Calculated properties

| Crystal | Space group | Functional | Remark | Excess enthalpy over a mechanical mixture of Pm Zn$_3$AsClI$_2$ and Pm Mg$_3$AsClI$_2$ [meV/atom] |
|---|---|---|---|---|
| MgZn2AsClI2 | Pm | Hartree-Fock | doubtful: it includes the strain energy of another functional's geometry | -35.62 |
| Mg2ZnAsClI2 | Pm | DFT (r2SCAN) | doubtful: the cell and its end members may not have kept one structure | -33.57 |